Calculated properties

a Ga vacancy near the interface of Al2O3 on In0.5Ga0.5As(110), 1.0 Å into the In0.5Ga0.5As from interface 1, the upper (110) face of In0.5Ga0.5As against Al2O3, at a site bonded to 3 As + 1 O by HISS (remark: one site in one model; a metastable level in HSE06; the defect moves or rebonds away from this site; includes a wider rearrangement of the stack; not converged with the cell's size; the same calculation in HSE06 missed its lab check) -> transition level above valence band of In0.5Ga0.5As (+1/0) 0.62 eV
near-interface V_P, fully strained (pseudomorphic) In₀.₅Ga₀.₅As on InP(001), distance from interface 1 into InP = 5.2 Å, 4 bonds to In by hybrid DFT (HSE06) (remark: one site in one model; one charge is only metastable; this method missed its lab check) -> transition level above valence band of In0.5Ga0.5As (+3/+2) -0.04 eV, transition level below conduction band of In0.5Ga0.5As (+3/+2) 0.56 eV, transition level above valence band of InP (+3/+2) 0.42 eV, transition level below conduction band of InP (+3/+2) 0.90 eV, transition level above valence band of In0.5Ga0.5As (+3/+1) -0.24 eV, transition level below conduction band of In0.5Ga0.5As (+3/+1) 0.75 eV